First-principles data

At the HISS level, neutral antisite Ga on the Ag sublattice (site 1 of 3) in La2Ag4ZnGa3 (space group No. 115) (30-atom cell) shows a DOS near EF (about ±0.4 eV) of 0.460 states/eV per atom.

At the DFT (r2SCAN) level, Ba3AlO (space group No. 221) shows a DOS near EF (about ±0.4 eV) of 0.780 states/eV per atom.

According to WC, Sc6Te2Se (space group No. 12) has a DOS near EF (about ±0.4 eV) of 0.902 states/eV per atom.

At the HISS level, Ti6MoCo5 (space group Cmmm) shows a DOS near EF (about ±0.4 eV) of 0.474 states/eV per atom.